According to HSE06, Pb_{Cu} in T′-lanthanum cuprate (site fraction 1/5) has a substitution energy of -0.12 eV.

At the SevenNet-0 (machine-learned potential) level, Br_{Se} (next to 3 Mo) in orthorhombic Mo3 Se6 Te2 Ti1 (space group Imm2) (site fraction 1/12) (remark: doubtful: it includes the strain energy of another functional's geometry) shows a substitution energy of 0.65 eV.

According to HSE06, Ti_{V} (site 1 of 2) in tetragonal Ca1 O8 V2 Zr1 (space group I-4m2) (site fraction 1/6) has a substitution energy of 1.74 eV.

According to optB88-vdW, Nb substituting for Zr (site 3 of 3) in Zr3SSe3Te2 (space group P3m1) (1 in 12) (remark: doubtful: it includes the strain energy of another functional's geometry) has a substitution energy of 2.37 eV.

At the r2SCAN+D3(BJ) level, Hg substituting for In (next to 1 In and 3 Se) in In2GaSe3 (space group C2/m) (1 in 12) shows a substitution energy of 1.53 eV.

According to r2SCAN, Ca_{Zn} (site 2 of 2) in 4H-zinc sulphide (space group P6_3mc) (site fraction 1/16) has a substitution energy of -1.54 eV.

According to r2SCAN+rVV10, Sb_{Se} in plumboselite (Pb3SeO5) (site fraction 1/4) has a substitution energy of 0.27 eV.

At the PBEsol level, Li_{Ag} (site 1 of 3) in rhombohedral Ag5 Cu4 (space group R3) (site fraction 1/20) shows a substitution energy of -0.47 eV.

At the LDA level, In substituting for Ti in TiPtS4 (space group P-3m1) (1 in 4) (remark: doubtful: it includes the strain energy of another functional's geometry) shows a substitution energy of 3.45 eV.

At the r2SCAN+D3(BJ)-ATM level, P substituting for Te in WSTe (space group P-6m2) (1 in 8) shows a substitution energy of 0.07 eV.

At the SevenNet-l3i5 (machine-learned potential) level, P_{N} (site 1 of 5) in triclinic C1 N5 Nb4 Ti2 (space group P1) (site fraction 1/15) shows a substitution energy of 1.51 eV.

At the r2SCAN level, Br_{Se} in cubic Ag3 K1 Se4 Zr1 (space group P-43m) (site fraction 1/16) (remark: doubtful) shows a substitution energy of 1.09 eV.